Formula; Space group; System; Method; Remark; Result
SiO₂/Si₃N₄ interface; -; "N atom (bonded to 2 Si at 1.63 Å with an angle of 121°; 3.8 Å from the defect's centre; 3.4 Å into the amorphous Si3N4 from the interface) at a Si dangling bond (backed by three N) with B in place of the Si (charge -2; 6.6 Å into the amorphous Si3N4 from the interface) in a stack"; PBEsol ΔSCF on HSE06 geometries; "atoms' shifts narrowly missed their lab check; one small model of the interface; its carriers may lie in a trap of the stack's own"; "core-level N 1s binding-energy shift (relative to the mean line inside the amorphous Si3N4 without the defect) -3.04 eV; initial-state part of the N 1s shift (relative to the mean line inside the amorphous Si3N4 without the defect) -2.95 eV; final-state (screening) part of the N 1s shift (relative to the mean line inside the amorphous Si3N4 without the defect) -0.09 eV"
amorphous HfO₂ with 6.7 OH groups/nm²; -; "N atom (in C4H13HfN2O; bonded to 2 C and Hf, and to Hf of the surface) of the adsorbed product of the step O-Hf(NMe2)3* + H2O → O-Hf(NMe2)2(OH)* + HNMe2 (earlier: Hf(NMe2)4 binds at O-H and loses NMe2 as HNMe2), coverage 0.84 per nm²"; PBEsol ΔSCF on r²SCAN+rVV10 geometries; "not checked against measurements; one small patch, and a learned potential made the glass; the product may have lower forms"; core-level N 1s binding-energy shift (relative to N bonded to 2 C and Hf in gaseous Hf(NMe2)4) -0.47 eV
TaN(100) (cubic, clean, distorted); -; "N atom (bonded to 2 C and Ta, and to Ta of the surface; N-C 1.47 Å, N-Ta 2.49 Å, N-surface Ta 2.23 Å) of intact adsorbed Ta(NMe2)5, coverage 0.65 per nm²"; RPBE ΔSCF on r²SCAN+rVV10 geometries; "not checked against measurements; the thin slab distorts; the surface is metastable, as it has a lower form; partly dissociated, with a bond stretched by over 18%; the slab is probably too thin, so it may be 0.4 eV off"; core-level N 1s binding-energy shift (relative to N bonded to 2 C and Ta in gaseous Ta(NMe2)5, a mean over 5 such atoms, after adding the adsorbate-free surface's work function) -0.82 eV
beta-Ga₂O₃ (010) (clean surface); -; "N atom (bonded to 2 C and Hf, and to Ga of the surface; N-C 1.49 to 1.50 Å, N-Hf 2.22 Å, N-surface Ga 2.02 Å) of intact adsorbed Hf(NMe2)4, coverage 0.73 per nm²"; PBEsol ΔSCF on r²SCAN+rVV10 geometries; "not checked against measurements; the surface is metastable, as it has a lower form; partly dissociated, with a bond stretched by over 18%; a bond of the surface opens"; core-level N 1s binding-energy shift (relative to N bonded to 2 C and Hf in gaseous Hf(NMe2)4) 1.85 eV
hexagonal La₂O₃; #164; Al replacing La adjacent to N replacing O, charge -1, on the O site with 4 La at 2.37 to 2.45 Å, atom: N with 1 Al at 1.86 Å and 3 La at 2.42 to 2.51 Å, part of the defect; PBEsol ΔSCF on r²SCAN geometries; such values missed their lab check; core-level N 1s binding-energy shift (relative to N on O's site at charge -1) 0.17 eV
Si(100)-p(2×2) (clean, buckled dimers); -; "N atom (in C4H10N; bonded to 2 C, and to Si of the surface) of reacted SiH2(NEt2)2 (split into C4H12NSi (on Si) and C4H10N (on Si)), coverage 0.42 per nm²"; PBEsol ΔSCF on r²SCAN+rVV10 geometries; "not checked against measurements; other products may be lower"; core-level N 1s binding-energy shift (relative to N bonded to 2 C and Si in gaseous SiH2(NEt2)2) -0.74 eV
bare InP(110); -; "N atom (in C2H6N; bonded to 2 C, and to In of the surface) of the adsorbed product of the step Ti(NMe2)4 → Ti(NMe2)3* + NMe2*, coverage 0.68 per nm²"; r²SCAN ΔSCF on r²SCAN+rVV10 geometries; "not checked against measurements; the product may have lower forms"; "core-level N 1s binding-energy shift (relative to N bonded to 2 C and Ti in gaseous Ti(NMe2)4) -1.00 eV; initial-state part of the N 1s shift (relative to N bonded to 2 C and Ti in gaseous Ti(NMe2)4) 0.46 eV; final-state (screening) part of the N 1s shift (relative to N bonded to 2 C and Ti in gaseous Ti(NMe2)4) -1.46 eV"
amorphous Ta₂O₅ with 4.7 OH groups/nm²; -; "N atom (in C8H26HfN4; bonded to 2 C and Hf; one of 2 alike) of reacted Hf(NMe2)4 (turned into C8H26HfN4 (with H2 from the slab, on O)), coverage 0.79 per nm²"; PBEsol ΔSCF on r²SCAN+rVV10 geometries; "not checked against measurements; one small patch, and a learned potential made the glass; the surface is metastable, as it has a lower form; other products may be lower"; core-level N 1s binding-energy shift (relative to N bonded to 2 C and Hf in gaseous Hf(NMe2)4) -0.28 eV
clean (1̄11) face of ZrO₂ in the monoclinic phase; -; N atom (bonded to 2 C and Si, and to Zr of the surface) of intact adsorbed SiH2(NEt2)2, coverage 0.75 per nm²; HSE06 ΔSCF on r²SCAN+rVV10 geometries; not checked against measurements; core-level N 1s binding-energy shift (relative to N bonded to 2 C and Si in gaseous SiH2(NEt2)2) 0.09 eV
GaN(101̄0) with 1 ML of NH₂ on Ga and 1 ML of H on N (1 ML = one per top-layer atom of that element); -; "N atom (in H3N2; bonded to H and N, and to Ga of the surface; accepting an H bond from N) of the adsorbed product of the step NH2* + N2H4 → NHNH2* + NH3, coverage 1.01 per nm²"; HSE06 ΔSCF on r²SCAN+rVV10 geometries; "not checked against measurements; the product may have lower forms"; core-level N 1s binding-energy shift (relative to N bonded to 2 H and N in gaseous N2H4) -3.16 eV
Ge(100)-p(2×2) (clean, buckled dimers); -; "N atom (in C9H17N2Zr; bonded to 2 C and Zr) of the adsorbed product of the step ZrCp(NMe2)3 → Zr(C5H5)(NMe2)2* + NMe2*, coverage 0.78 per nm²"; HSE06 ΔSCF on r²SCAN+rVV10 geometries; "not checked against measurements; the product may have lower forms"; core-level N 1s binding-energy shift (relative to N bonded to 2 C and Zr in gaseous ZrCp(NMe2)3, a mean over 3 such atoms) 0.49 eV
bare Cu(111); -; N atom (bonded to C and Mo) of intact adsorbed Mo(NtBu)2(NMe2)2, coverage 0.67 per nm²; r²SCAN ΔSCF on r²SCAN+rVV10 geometries; "not checked against measurements; a charge-transfer final state, so the main line may lie higher"; "core-level N 1s binding-energy shift (relative to N bonded to C and Mo in gaseous Mo(NtBu)2(NMe2)2, after adding the adsorbate-free surface's work function) 0.02 eV; final-state (screening) part of the N 1s shift (relative to N bonded to C and Mo in gaseous Mo(NtBu)2(NMe2)2, after adding the adsorbate-free surface's work function) -2.17 eV"
pristine (010) facet of Pnma NiSi (smallest lattice constant b); -; N atom (bonded to 2 C and Si) of intact adsorbed SiH2(NEt2)2, coverage 0.44 per nm²; r²SCAN ΔSCF on r²SCAN+rVV10 geometries; "not checked against measurements; the thin slab distorts; the surface is metastable, as it has a lower form"; "core-level N 1s binding-energy shift (relative to N bonded to 2 C and Si in gaseous SiH2(NEt2)2, after adding the adsorbate-free surface's work function) -0.12 eV; initial-state part of the N 1s shift (relative to N bonded to 2 C and Si in gaseous SiH2(NEt2)2, after adding the adsorbate-free surface's work function) 1.67 eV; final-state (screening) part of the N 1s shift (relative to N bonded to 2 C and Si in gaseous SiH2(NEt2)2, after adding the adsorbate-free surface's work function) -1.79 eV"
GaN/Si₃N₄ heterostructure formed on the polar surfaces of GaN; -; "N atom (bonded to 3 Ga at 1.84 to 1.86 Å; 0.0 Å from the defect's centre; 0.8 Å into the GaN from the interface at the N face (000-1) of GaN) at an N dangling bond (backed by three Ga) (charge -1; 0.8 Å into the GaN from the interface at the N face (000-1) of GaN) in a stack"; r²SCAN ΔSCF on HSE06 geometries; "atoms' shifts narrowly missed their lab check; one small model of the interface"; core-level N 1s binding-energy shift (relative to the same atom without the defect) -2.60 eV
zircon (ZrSiO₄); -; N replacing O adjacent to P replacing Si, charge 0, atom: N with 1 P at 1.56 Å and 2 Zr at 2.12 to 2.23 Å, part of the defect; r²SCAN ΔSCF; such values missed their lab check; "core-level N 1s binding-energy shift (relative to N on O's site at charge -1) 1.18 eV; initial-state part of the N 1s shift (relative to N on O's site at charge -1) 1.00 eV; final-state (screening) part of the N 1s shift (relative to N on O's site at charge -1) 0.18 eV"
corundum (Al₂O₃); -; Ca replacing Al adjacent to N replacing O, charge 0, atom: N with 1 O at 1.60 Å, 3 Al at 1.87 to 1.93 Å and 1 Ca at 2.21 Å, part of the defect; HSE06 ΔSCF on r²SCAN geometries; such values missed their lab check; core-level N 1s binding-energy shift (relative to N on O's site at charge -1) 4.33 eV